First-principles data

Q: What does r2SCAN meta-GGA give for BaCoNiP2(100) surface in I-4m2 (5.7 Å film)?
A: The average nearest-neighbour interatomic distance is 2.363 Å, the distance between the top and bottom atomic planes of the slab is 4.345 Å and the minimum interatomic distance is 2.077 Å.